Computed values

compound & symmetry & functional & calculated electronic band gap [eV] \\
\hline
C-type aluminum metaphosphate & Cc & HSE & 8.0 \\
tetragonal Sr$_{3}$Ga$_{2}$O$_{6}$ & I4/mmm & r²SCANh & 2.7 \\
orthorhombic Mg$_{2}$ZnS$_{3}$ & Cmc2$_{1}$ & DD-RSH-CAM with spin-orbit coupling & 5.1 \\
InO & I4/mmm & HSE & 1.6 \\